Calculated properties

Within DFT-LDA, GaAl4YN6 (space group P3m1, #156) is found to have a volume of 11 A^3/atom.